DFT results

We ran ωB97M-V//ωB97X-D3(BJ) on the gas-phase conversion of MoO2Br2 to MoO2(HCOO)Br via protonolysis by HCOOH with release of HBr (remark: this method missed its lab check on activation energies) and found that its activation enthalpy at 298 K relative to the separated reactants on the singlet surface is 34.2 kJ mol⁻¹.
When the gas-phase reaction BMe2(vinyl) → BHMe2 + C2H2 is calculated with CCSD(T)//PBE0-D3(BJ) (remark: not checked against measurements), the one-step enthalpic barrier at 298 K is 218.5 kJ mol⁻¹.